Calculated properties

crystal; symmetry; system; functional; volume per atom [A^3/atom]
CdZnSSe; P63mc; +2% (10-10) biaxial strain; Stillinger-Weber (force field); 24.4